First-principles data

At the revTPSS level, CsCl-type VTc shows a magnetic moment of 0.00 Bohr magnetons per atom.
At the r²SCAN+rVV10 level, MgInPSe [R3m] shows a magnetic moment of 0.00 Bohr magnetons per atom.
According to r²SCAN+rVV10, ordered Hg0.5Cd0.5S [P3m1] has a magnetic moment of 0.00 Bohr magnetons per atom.
At the HSEsol level, ordered BiAl2Se3.875S0.125 [P1] shows a magnetic moment of 0.00 Bohr magnetons per atom.
According to r²SCAN, Ba18Sr35CaO54 [P1] has a magnetic moment of 0.00 Bohr magnetons per atom.
At the r²SCAN level, Bi2TeS2 [R3m] shows a magnetic moment of 0.00 Bohr magnetons per atom.
According to r²SCAN+rVV10, RbYSe2 [R-3m] has a magnetic moment of 0.00 Bohr magnetons per atom.
According to r²SCAN, Sm2C2Te [C2/c] (remark: 4f moments left out) has a magnetic moment of 0.00 Bohr magnetons per atom.
According to r²SCAN+rVV10, LaPt4In6 [I-42m] has a magnetic moment of 0.00 Bohr magnetons per atom.
According to r²SCAN+U, Fe3O2(O2)3 [R-3m] has a magnetic moment of 0.00 Bohr magnetons per atom.
According to HSE, Ga2AlN3 [Cmc21] has a magnetic moment of 0.00 Bohr magnetons per atom.
According to r²SCAN, D019 Mg0.25Cd0.75 has a magnetic moment of 0.00 Bohr magnetons per atom.